First-principles data

compound; space group; theory; density of states N(E) averaged over approximately EF ± 0.4 eV [states/eV per atom]
Ge₄Bi₃InTe₁₀; Pm; HSE; 0.176